First-principles data

With rev-vdW-DF2, we obtain for cleavage of hydrogen from surface-bound SiH3N(CH3)2, with SiH2N(CH3)2 and H both staying adsorbed, on NbSi2(10-12) terminated by silicon (remark: not checked against measurements) a reaction energy (each species adsorbed separately) of -0.46 eV.
Calculations on the Mo(C6H6)(a) → Mo(a) + C6H6(a) step on the Mo(110) slab with a pre-existing O adlayer of 10.7 atoms per nm² (1.12 nm² of surface per periodic cell) with rev-vdW-DF2 (remark: this method puts whole depositions too far uphill; the layer rearranges into a higher form than its reference, and a lower one may exist; the layer has a lower arrangement that the search missed) yield a reaction energy (each species adsorbed separately) of 0.84 eV.